With PBEsol on HSE06 geometries, we obtain for the (As_Si–B_Si) defect complex in α-quartz SiO2 (P3221) (charge +1, spin 1/2, about C1 symmetry, nucleus: O with 1 B at 1.45 Å and 1 Si at 1.65 Å, 2.2 Å from the atom with the most spin) (remark: HSE06, which gave the structure, may spread the hole too far) a ¹⁷O isotropic hyperfine coupling constant of -14.7 MHz, an anisotropic part b of the ¹⁷O hyperfine interaction (A∥ = a_iso + 2b) of -53.5 MHz, a ¹⁷O quadrupolar coupling constant C_Q of 7.42 MHz and an atomic spin population (Voronoi partitioning) of 0.336 electrons.
With hybrid DFT (HSE06), we obtain for C on O's site next to F on O's site in β-Ga2O3 (C2/m) (charge 0, spin 1/2, on the O site with 3 Ga at a mean 1.91 Å and the O site with 3 Ga at a mean 1.87 Å, about C1 symmetry, nucleus: O with 3 Ga at 1.84 to 1.95 Å, 2.81 Å from the atom with the most spin) (remark: this charge is never the stable one) a ¹⁷O isotropic hyperfine coupling constant of -26.9 MHz, an anisotropic part b of the ¹⁷O hyperfine interaction (A∥ = a_iso + 2b) of -6.31 MHz, a ¹⁷O quadrupolar coupling constant C_Q of 6.49 MHz, an asymmetry parameter η of 0.02, an atomic spin population (Voronoi partitioning) of 0.044 electrons and a s-projected spin magnetization within the atom's PAW sphere of 0.003 electrons.